Within DD-PBE0 on HSE06 geometries, a defect pair of Sn substituting for Hf and Ca substituting for Hf in m-hafnium(IV) oxide (charge -1, spin 1/2, about C1 symmetry, nucleus: Sn with 6 O at 2.00 to 2.13 Å, part of the defect, 2.0 Å from the atom with the most spin) (remark: this charge is never the stable one; the isotropic part lacks core polarization) is found to have an isotropic component of the tin-119 hyperfine tensor of 131 MHz and an anisotropic ¹¹⁹Sn hyperfine coupling constant b (A∥ = a + 2b) of 5.85 MHz.
Within harmonic transition-state theory on rev-vdW-DF2, the reaction RhCp(CO)2* → Rh(cyclo[CCHCHCHCH])(CO)2* + H* on Rh(211) precovered with 7.3 CO per nm² (slab area 1.78 × 10⁻¹⁴ cm² per cell) (remark: this method missed its lab check on clean surfaces' barriers; the barrier may be too high, as the path starts above the reactants' lowest state; may be too fast, as any rise to the separated fragments isn't counted) is found to have a log10 of the rate constant of the forward reaction in s⁻¹ at 200 °C of 3.3, a log10 of the rate constant of the forward reaction in s⁻¹ at 300 °C of 5.1, a log10 of the rate constant of the forward reaction in s⁻¹ at 400 °C of 6.4 and a log10(reaction probability per collision from the gas) at 300 °C, site blocking by the layer ignored of 0.0.
An O atom (bonded to H and C; donating an H bond to O) of intact adsorbed acetylacetone (enol) on bare Si(111), with adatoms and rest atoms (2×2) (coverage 0.65 per nm²) was studied in r²SCAN ΔSCF on r²SCAN+rVV10 geometries (remark: the real surface's full reconstruction is left out; at best metastable, as a reacted form is lower), where its BE(O 1s) relative to E_vac of the surface prior to adsorption (single-line experimental calibration) equals 536.84 eV.
A C atom (bonded to 3 H and C; one of 4 alike) of intact adsorbed SiH2(NEt2)2 on surface-hydroxylated m-ZrO₂(1̄11) (4.5 OH_br/nm²) (0.75 nm⁻² coverage) was studied in r²SCAN ΔSCF on r²SCAN+rVV10 geometries (remark: not checked against measurements; a bond of the surface opens), where its C 1s BE shift relative to C bonded to 3 H and C in isolated gas-phase BDEAS equals -0.63 eV, its initial-state part of the C 1s shift (relative to C bonded to 3 H and C in gaseous SiH2(NEt2)2) equals 0.31 eV and its final-state (screening) part of the C 1s shift (relative to C bonded to 3 H and C in gaseous SiH2(NEt2)2) equals -0.94 eV.